Calculated properties

crystal	space group	case	method	volumetric strain [%]
trigonal TiSi₂C₂Sn	#156	at 2 gigapascals	GGA-PBEsol	-1.356